Simulation summary

formula, case, functional, remark, log10(p_vap/Pa) at 25 °C, log10(p_vap/Pa) at 75 °C, log10(p_vap/Pa) at 125 °C, log10(p_vap/Pa) at 175 °C, T_subl at p_sat = 1 Torr [K]
solid HgBr2, "molecular crystal, space group Cmc21, 2 formula units per primitive cell", r2SCAN+rVV10//rev-vdW-DF2, the same calculation in rev-vdW-DF2 missed its lab check on differences between like compounds; melting and decomposition are ignored, -2.7, -0.5, 1.2, 2.4, 435